Simulation summary

Q: What does r2SCAN on HSE06 geometries give for vanadium (V, which isn't a vacancy) on Ge's site in rutile GeO2 in P42/mnm (charge 0, spin 1/2, about D2h symmetry, nucleus: V with 6 O at 1.91 to 1.92 Å, part of the defect and with the most spin) (remark: not checked against measurements)?
A: The quadrupole coupling constant e²qQ/h for ⁵¹V is -9.75 MHz.

Q: What does DFT-HSE06 give for vanadium (V, which isn't a vacancy) on Si's site next to interstitial C in 4H-SiC in P63mc (4H polytype, charge +1, spin 1, on the quasi-cubic site of Si, about C3v symmetry, nucleus: V with 5 C at 1.75 to 2.24 Å and 3 Si at 2.58 Å, part of the defect and with the most spin) (remark: not checked against measurements; the ground state is unsure)?
A: The quadrupole coupling constant e²qQ/h for ⁵¹V is 8.01 MHz and the asymmetry parameter of the electric-field-gradient (EFG) tensor is 0.00.

Task: estimate the DD-PBE0 on HSE06 geometries result for substitutional Au paired with the vanadium interstitial in Si-I (charge +2, spin 1, about C2v symmetry, nucleus: V with 9 Si at 2.45 to 2.77 Å and 1 Au at 2.75 Å, part of the defect and with the most spin) (remark: not checked against measurements).
Answer: quadrupole coupling constant e²qQ/h for ⁵¹V 3.31 MHz